formula; case; method; remark; Br 3d5/2 core-level binding energy relative to EF (calibrated against one experimental peak) [eV]
clean (111) surface of copper; "Br atom (bonded to 3 Cu of the surface; one of 2 alike) of reacted GeBr4 (split into Br2Ge (on Cu) and 2 × Br (on Cu)), coverage 1.14 per nm²"; PBEsol ΔSCF on r2SCAN+rVV10 geometries; "its lab check passed, but had no case like this; other products may be lower"; 68.77
clean (0001) surface of ruthenium; Br atom (bonded to H, and to Ru of the surface) of intact adsorbed HBr, coverage 0.99 per nm²; PBEsol ΔSCF on r2SCAN+rVV10 geometries; at best metastable, as a reacted form is lower; 70.53